DFT results

α-cristobalite SiO2(101) with 4.9 single silanols per nm², band of the O-H stretch of weakly hydrogen-bonded OH bonded to Si (one mode per cell) at the reacting site before the step O-SiH3* + H2O → O-SiH2(OH)* + H2 (earlier: SiH3(NiPr2) binds at O-H and loses NiPr2 as HNiPr2), 1.6 nm² cell by PBEsol (remark: not checked against measurements) -> infrared intensity (per cell, field normal to the surface) 69 km/mol